Task: estimate the PBEsol+DMFT result for cubic MnIr2Ga (Fm-3m).
Answer: largest lasting moment of a d shell in the paramagnet 3.667 μB and largest instantaneous moment of a d shell 3.817 μB

Q: What does optB86b-vdW give for tetragonal Ba2OTe (P4/nmm)?
A: The mean electron mass is 0.37 m_e.

Task: estimate the PET-OMat-S (machine-learned potential) result for monoclinic Co2AgPd (P21/m) (remark: without LO-TO splitting).
Answer: top optical phonon 267 cm-1

Q: What does rev-vdW-DF2 give for rhombohedral Pb2AlTaO6 (R-3)?
A: The hole mass (harmonic mean over directions) is 0.646 m_e.

Task: estimate the vdW-DF2 result for tetragonal Pb3Sn2Se5 (I4/mmm) ((001) biaxial strain, ε = +1%).
Answer: calculated smallest direct gap 0.355 eV

Task: estimate the GGA-PBEsol result for orthorhombic IrSbTe (Pmn21).
Answer: reflectance at 589 nm 49.92 %, refractive index at 589 nm 5.079, extinction coefficient at 589 nm 1.902, refractive index at 193 nm 1.520 and extinction coefficient at 193 nm 2.471

Q: What does r²SCAN give for reidite (ZrSiO4) ((110) biaxial strain, ε = +1.5%)?
A: The hole mass (harmonic mean over directions) is 1.624 m_e, the energy relative to the unstrained cell is 5.549 meV/atom and the mean in-plane stress, positive in tension is 6.271 GPa.

Task: estimate the MACE-MPA-0+D3(BJ) (machine-learned potential) result for C2HCl5 (Pnma) (+1.6% uniaxial strain along [001]).
Answer: volume 22.0 Å³/atom